{"formula": "BaMg2ZnSi", "sg": "I4mm", "xc": "r²SCAN", "hyperbolic spectral bandwidth Δ(ħω) [eV]": 0.00, "mean imaginary part of the interband dielectric function from 800 to 2500 nm": 14}
{"formula": "hexagonal Cu₄(NH₃)(CN₂)₂", "sg": "P6₃mc", "xc": "r²SCAN", "second-order elastic constant C11 [GPa]": 58.0, "second-order elastic constant C12 [GPa]": 34.3, "second-order elastic constant C13 [GPa]": 32.6, "second-order elastic constant C33 [GPa]": 104, "second-order elastic constant C44 [GPa]": 16.5}
{"formula": "orthorhombic La-Cu-Au compound La₃CuAu₂", "sg": "Cmmm", "xc": "r²SCAN", "second-order elastic constant C11 [GPa]": 94.2, "second-order elastic constant C12 [GPa]": 50.8, "second-order elastic constant C13 [GPa]": 53.0, "second-order elastic constant C22 [GPa]": 89.8, "second-order elastic constant C23 [GPa]": 49.8, "second-order elastic constant C33 [GPa]": 93.7}
{"formula": "CaMgCl4", "sg": "P2/m", "xc": "r2SCAN+rVV10", "density of states effective mass of holes [mₑ]": 2.5, "effective density of states in the valence band at 300 K [cm^-3]": 1e+20, "energy separation ΔE to the next valence band [eV]": 0.31}
{"formula": "Ti5TaRu6", "sg": "Immm", "xc": "r²SCAN", "imaginary part of the dielectric constant due to interband transitions at 3 eV": 29, "imaginary part of the dielectric constant due to interband transitions at 5 eV": 16}
{"formula": "Ca2YAu2", "sg": "P4/mbm", "xc": "r²SCAN", "G [GPa]": 22.4, "modulus of elasticity in tension [GPa]": 59.2, "lateral contraction ratio ν": 0.32, "density [g cm⁻³]": 7.07, "incompressibility K [GPa]": 54.3, "universal anisotropy index A^U": 0.40}
{"formula": "rhombohedral francium platinum telluride FrPt₂Te₃", "sg": "R3̄m", "xc": "r2SCAN+rVV10", "average volume of francium atoms by Bader partitioning [Å³]": 42.7, "average volume of platinum atoms by Bader partitioning [Å³]": 23.7, "average volume of tellurium atoms by Bader partitioning [Å³]": 36.2}
{"formula": "tetragonal Ca-Au-Zn compound Ca₃AuZn₂", "sg": "P4/mmm", "xc": "r²SCAN", "incompressibility [GPa]": 42}
{"formula": "cubic cesium mercury telluride Cs₂HgTe", "sg": "Fm3̄m", "xc": "r2SCAN + spin-orbit coupling", "ΔSO [eV]": 0.62, "energy separation of the spin-split valence bands [meV]": 0.00, "linear-in-k valence-band spin-splitting parameter [eV Å]": 0.00, "spin splitting of the conduction band [meV]": 0.00, "k-linear conduction-band spin-splitting coefficient [eV Å]": 0.00}
{"formula": "Ga3AlBr6", "sg": "Cmc21", "xc": "HSE", "calculated direct band gap [eV]": 3.61, "calculated Eg (with SOC) [eV]": 3.47}
{"formula": "triclinic C₁₂H₁₂BrPS", "sg": "P1̄", "xc": "r2SCAN+rVV10", "4p-projected electron count per Br site in the occupied bands": 5.0, "centre of gravity of the occupied Br 4p states with respect to the top of the valence band [eV]": -2.82}
{"formula": "RbBa2Nb3O10", "sg": "P4/mmm", "xc": "r2SCAN + spin-orbit coupling", "energy separation of the spin-split valence bands [meV]": 0.00, "linear-in-k valence-band spin-splitting parameter [eV Å]": 0.00, "spin splitting of the conduction band [meV]": 0.00, "k-linear conduction-band spin-splitting coefficient [eV Å]": 0.00}